DFT results

crystal & case & functional & remark & binding energy to the surface (negative if bound) [eV] \\
\hline
hexafluorobutadiene adsorbed on α-cristobalite SiO2(101) with 2.4 OSiMe3 and 2.4 OH per nm² & molecular adsorption, coverage 0.61 nm⁻² & rev-vdW-DF2//r²SCAN+rVV10 & not checked against measurements; one of several forms of this termination; at best metastable, as a reacted form is lower in r2SCAN+rVV10 & -0.40 \\